First-principles data

Q: What does HSE give for tetragonal AgCdCsSe2 (space group I-4m2) (same cell size and shape as CsAgCdTe2)?
A: The onset of strong absorption (10 per μm) is 2.967 eV, the reflectance at 589 nm is 16.61 %, the refractive index at 589 nm is 2.351, the extinction coefficient at 589 nm is 0.218, the refractive index at 193 nm is 2.235 and the extinction coefficient at 193 nm is 1.169.

Task: estimate the sX-LDA result for monoclinic Al2CaMgO5 (space group Cm).
Answer: onset of strong absorption (10 per μm) 6.466 eV, reflectance at 589 nm 8.058 %, refractive index at 589 nm 1.793, extinction coefficient at 589 nm 0.000, refractive index at 193 nm 2.086 and extinction coefficient at 193 nm 0.148